Simulation summary

1. Be₂GeSiAs₄ (space group I-4), Al(Ge): hybrid DFT (HSE06) (−1/0) charge transition level above the VBM 0.04 eV, (−1/0) charge transition level below the CBM 1.21 eV
2. C₁₀H₈Dy₂N₄O₁₄S (space group C2/c), V(O), crystallographic site 8f, atomic coordinates (0.24, 0.4, 0.68): DD-RSH-CAM (remark: further charges may be stable; 4f levels left out) (0/+2) charge transition level above the VBM 2.80 eV, (0/+2) charge transition level below the CBM 3.52 eV
3. In2MoO4(TeO3)2 (space group P21/c), O vacancy, site 4e at 0.39 0.58 1.0: r²SCAN+rVV10 with HSE06 band edges (remark: further charges may be stable) (+1/+2) charge transition level above the VBM 1.95 eV, (+1/+2) charge transition level below the CBM 1.97 eV
4. Y₄GeO₈ (space group Pnma), N(O), Wyckoff 4c, x = 0.4, y = 0.25, z = 0.31: r²SCAN with HSE06 band edges (−1/0) charge transition level above the VBM 1.56 eV, (−1/0) charge transition level below the CBM 3.44 eV
5. Ag2ZnSiS4 (space group Pmn21), P on Si's site: hybrid DFT (HSE06) (−1/+1) charge transition level above the VBM 1.83 eV, (−1/+1) charge transition level below the CBM 0.71 eV
6. β-HgS (space group F-43m), Ag on Hg's site: r²SCAN+rVV10 with HSE06 band edges (−1/0) charge transition level above the VBM 0.11 eV, (−1/0) charge transition level below the CBM 0.28 eV
7. GeIrSe (space group P2₁), V(Ge), Wyckoff position 2a (0.15, 0, 0.13): hybrid DFT (HSE06) (remark: further charges may be stable) (0/+1) charge transition level above the VBM 0.52 eV, (0/+1) charge transition level below the CBM 0.83 eV, (−1/0) charge transition level above the VBM 0.88 eV, (−1/0) charge transition level below the CBM 0.47 eV
8. pyrite-type RuSe₂, As(Se): hybrid DFT (HSE06) (−1/0) charge transition level above the VBM 0.49 eV, (−1/0) charge transition level below the CBM 0.77 eV
9. rutile TiO₂, Nb(Ti)–Hᵢ complex: hybrid DFT (HSE06) (remark: sensitive to the host's soft mode) (0/+2) charge transition level above the VBM 3.17 eV, (0/+2) charge transition level below the CBM 0.21 eV
10. antipolar orthorhombic ZrO₂, C(O), Wyckoff 8c, x = 0.0, y = 0.02, z = 0.74: r²SCAN with HSE06 band edges (+3/+4) charge transition level above the VBM 2.66 eV, (+3/+4) charge transition level below the CBM 2.72 eV, (−2/−1) charge transition level above the VBM 3.06 eV, (−2/−1) charge transition level below the CBM 2.31 eV
11. alpha-Al₂O₃ (space group R-3c), Ti(Al): hybrid DFT (HSE06) (0/+1) charge transition level above the VBM 4.07 eV, (0/+1) charge transition level below the CBM 4.04 eV, (−1/0) charge transition level above the VBM 6.25 eV, (−1/0) charge transition level below the CBM 1.86 eV
12. monoclinic HfO₂ (space group P2₁/c), Sr(Hf)–Zr(Hf) complex: hybrid DFT (HSE06) (remark: the host may rearrange around Sr_Hf–Zr_Hf(+1)) (0/+1) charge transition level above the VBM 0.72 eV, (0/+1) charge transition level below the CBM 4.97 eV
13. cubic Hf₃N₄ (space group I-43d), P(N): DD-RSH-CAM (0/+2) charge transition level above the VBM 0.52 eV, (0/+2) charge transition level below the CBM 1.36 eV
14. MgHgZn2S4 (space group I-42m), La on Hg's site: hybrid DFT (HSE06) (0/+1) charge transition level above the VBM 2.65 eV, (0/+1) charge transition level below the CBM 0.03 eV
15. SrBiO₂Br (space group Cmcm), V(Br): DD-RSH-CAM (0/+1) charge transition level above the VBM 4.05 eV, (0/+1) charge transition level below the CBM 1.22 eV
16. CaSc₂S₄ (space group Pnma), Sc(Ca): r²SCAN with HSE06 band edges (0/+1) charge transition level above the VBM 1.94 eV, (0/+1) charge transition level below the CBM 0.33 eV
17. Ag₃NbSe₂S₂ (space group Cmm2), Ti(Nb): r²SCAN+rVV10 with HSE06 band edges (−1/0) charge transition level above the VBM 0.29 eV, (−1/0) charge transition level below the CBM 1.99 eV
18. ordered Ga₀.₅Al₀.₅N (space group Pmc2₁), Nᵢ: hybrid DFT (HSE06) (remark: further charges may be stable) (−1/0) charge transition level above the VBM 2.84 eV, (−1/0) charge transition level below the CBM 1.53 eV
19. LaCuS₂ (space group P2₁/c), Cuᵢ: hybrid DFT (HSE06) (0/+1) charge transition level above the VBM 2.17 eV, (0/+1) charge transition level below the CBM 0.02 eV
20. c-BN, Si(B)–V(N) complex: DFT (r2SCAN) (+1/+2) charge transition level above the VBM 1.97 eV, (0/+1) charge transition level above the VBM 2.24 eV, (−1/0) charge transition level above the VBM 3.41 eV, (−2/−1) charge transition level above the VBM 4.01 eV
21. BaHf₂O₅ (space group C2/m), Hᵢ: r²SCAN with HSE06 band edges (−1/+1) charge transition level above the VBM 3.79 eV, (−1/+1) charge transition level below the CBM 1.32 eV
22. AgHg₂AlS₄ (space group I-42m), La(Hg): r²SCAN with HSE06 band edges (0/+1) charge transition level above the VBM 1.56 eV, (0/+1) charge transition level below the CBM 0.01 eV
23. rocksalt KH, Hᵢ: hybrid DFT (HSE06) (−1/+1) charge transition level above the VBM 3.09 eV, (−1/+1) charge transition level below the CBM 1.41 eV
24. Mg3WO6 (space group R-3), O vacancy, site 18f at 0.02 0.2 0.4: r²SCAN with HSE06 band edges (remark: further charges may be stable) (+1/+2) charge transition level above the VBM 3.79 eV, (+1/+2) charge transition level below the CBM 1.02 eV, (0/+1) charge transition level above the VBM 4.16 eV, (0/+1) charge transition level below the CBM 0.65 eV
25. BaTa₂O₆ (space group P-31m), F(O): hybrid DFT (HSE06) (remark: further charges may be stable) (−1/+1) charge transition level above the VBM 4.84 eV, (−1/+1) charge transition level below the CBM 1.10 eV
26. Ruddlesden-Popper Ba₂ZrO₄ (space group I4/mmm), Tm(Ba): hybrid DFT (HSE06) (remark: further charges may be stable; 4f levels left out) (0/+1) charge transition level above the VBM 4.60 eV, (0/+1) charge transition level below the CBM 0.00 eV
27. Ag2MgSiTe4 (space group I-42m), Te vacancy: DD-RSH-CAM (remark: further charges may be stable) (+1/+2) charge transition level above the VBM 0.38 eV, (+1/+2) charge transition level below the CBM 1.33 eV, (0/+1) charge transition level above the VBM 0.62 eV, (0/+1) charge transition level below the CBM 1.08 eV
28. RhF₃ (space group R-3c), Liᵢ: r²SCAN with HSE06 band edges (remark: further charges may be stable) (0/+1) charge transition level above the VBM 2.36 eV, (0/+1) charge transition level below the CBM 0.78 eV
29. SrTeO₄ (space group Pbcn), Hᵢ: hybrid DFT (HSE06) (−1/+1) charge transition level above the VBM 3.22 eV, (−1/+1) charge transition level below the CBM 1.10 eV
30. CuScSb₂S₅ (space group Cmc2₁), N(S), Wyckoff position 4a (0, 0.21, 0.8): r²SCAN+rVV10 with HSE06 band edges (−1/0) charge transition level above the VBM 0.03 eV, (−1/0) charge transition level below the CBM 1.55 eV
31. Zn2MoO4(TeO3) (space group P21), Te on Zn's site, site 2a at 0.02 0 0.26: hybrid DFT (HSE06) (+2/+4) charge transition level above the VBM 0.91 eV, (+2/+4) charge transition level below the CBM 3.89 eV, (0/+2) charge transition level above the VBM 3.07 eV, (0/+2) charge transition level below the CBM 1.73 eV, (−2/0) charge transition level above the VBM 4.01 eV, (−2/0) charge transition level below the CBM 0.79 eV
32. Ag₂HgSiS₄ (space group I-42m), Li(Hg): r²SCAN with HSE06 band edges (−1/0) charge transition level above the VBM 0.09 eV, (−1/0) charge transition level below the CBM 1.44 eV